Computed values

free-standing (101) slab of polar orthorhombic (Pca21) HfO₂ with 8 cation layers, top and bottom surfaces each with 3 adsorbed H₂O per 36 Å² cell, polar direction c by r2SCAN on r2SCAN+rVV10 geometries (remark: not checked against measurements) → relative energy of the parent bulk polymorph, referenced to bulk monoclinic P21/c 61.7 meV per cation
a free-standing (001) film of 6 cation layers cut from polar orthorhombic (Pca21) Hf0.5Zr0.5O2, polar axis c, Hf and Zr in alternate planes, with 1 × (O replaced by 2 Cl) on each face per 26 Å² cell, faces named by its polarization as cut by r2SCAN on r2SCAN+rVV10 geometries (remark: not checked against measurements) → relative energy of the parent bulk polymorph, referenced to bulk monoclinic P21/c 55.3 meV per cation
a free-standing (001) film of 2 cation layers cut from antipolar orthorhombic (Pbca) ZrO2, indexed on a 10.1 × 5.3 × 5.1 Å cell, bare by r2SCAN on r2SCAN+rVV10 geometries (remark: not checked against measurements) → relative energy of the parent bulk polymorph, referenced to bulk monoclinic P21/c 39.8 meV per cation